DFT results

compound  symmetry  theory  result
mercuric amidochloride (Hg(NH2)Cl)  Pmma, #51  r2SCAN+D3  magnetization M 0.00 μB/atom
Pt5Hg4  I4/mmm  r2SCAN  magnetization M 0.00 μB/atom
CuBaNaO3  P2/m, #10  r2SCAN+rVV10  theoretical E_P at the smallest direct gap 0.26 eV
barium tetrafluorostannate (BaSnF4)  P4/nmm, #129  r2SCAN  theoretical E_P at the smallest direct gap 3.93 eV
zirconium tritelluride (ZrTe3)  P21/m, #11  r2SCAN+rVV10  current spin polarization P (majority minus minority) 0.0 %; root-mean-square band velocity at E_F 6.33 10⁵ m/s; ω_p,min over all directions 0.73 eV; resistivity × mean free path (ρλ) 32.8 10⁻¹⁶ Ω m²; ρλ figure of merit along the optimum axis 15.2 10⁻¹⁶ Ω m²; ρλ along the worst axis 338.9 10⁻¹⁶ Ω m²
Pt2Li3Sb2  P-4m2, #115  r2SCAN, from the optical spectrum  plasma frequency of the conduction electrons 6.45 eV
HgAg2F4  P43212, #96  HSE06  theoretical bandgap energy 1.62 eV
MoH2  Fm-3m  r2SCAN  ρ 7.67 g cm⁻³; cohesive energy 3.36 eV atom⁻¹; D(E_F) 0.381 per eV per atom